Computed values

With HSE06 hybrid DFT, we obtain for Co₃GaSnS₂ (No. 166) (remark: doubtful: the step to a band edge, which was taken from another method's bands, may not hold here) a calculated band gap of 0.65 eV.
Calculations on TiVCl₆ (No. 162) (under uniaxial strain of +0.8% in the [0001] direction) with PBE+D3(BJ) yield a lattice constant a of 6.130 Å, a lattice constant c of 5.798 Å, a density of 2.741 g/cm³, a mean distance to the nearest neighbour of 2.380 Å, a shortest distance from Ti to its first shell of neighbours of 2.378 Å and a longest distance from Ti to its first shell of neighbours of 2.378 Å.
Calculations on Ru₄Ge₃Si (No. 146) (under biaxial strain of -0.5% in the (0001) plane) with PBE0@PBE (remark: doubtful: the step to a band edge, which was taken from another method's bands, may not hold here) yield a calculated smallest direct gap of 0.857 eV.
Calculations on NbSi₇C₈ (No. 156) with DFT (PBEsol) yield a density of 3.710 g/cm³, a mean distance to the nearest neighbour of 1.901 Å, a lattice constant a of 3.103 Å, a lattice constant c of 20.69 Å and a mean distance from the Nb site to its 4 nearest neighbours of 2.063 Å.
Calculations on Au₂MnSnS₄ (No. 121) with MACE-MPA-0 (machine-learned potential) yield a formation energy of -0.22 eV per atom.
With DFT (PBE), we obtain for HfTiGe₂ (No. 11) a volume of 17.5 Å³ per atom.
Calculations on ZrCoBi (No. 216) with DFT-LDA yield a lowest optical phonon at the zone centre (negative if imaginary) of 188.3 cm⁻¹.
Calculations on InGaAl₂P₄ (No. 156) (under biaxial strain of -1.5% in the (0001) plane) with GW (G0W0 from PBE) yield a calculated band gap of 1.81 eV.
Calculations on Au3PdSb (P2/m) with DFT-LDA yield a density of states within about 0.2 eV of the Fermi level of 0.408 states/eV per atom.
Calculations on Y₃AlO₆ (No. 146) with DFT (PBEsol) (remark: doubtful) yield a lattice constant c of 14.18 Å.
Calculations on NbVO₄ (No. 109) with HSE06 hybrid DFT yield a largest spin moment on one atom of 1.465 μB.
Calculations on wurtzite SnC (No. 186) (initially wurtzite) with HSE03 yield a calculated band gap of 1.58 eV.